Calculated properties

When Br3 Cl1 Cs6 O1 (space group R-3c, rhombohedral) is calculated with r2SCAN meta-GGA, the energy of mixing ΔE_mix (reference states: Cs6OCl4 and Cs6OBr4, both in space group R-3c) is -4.997 meV per atom.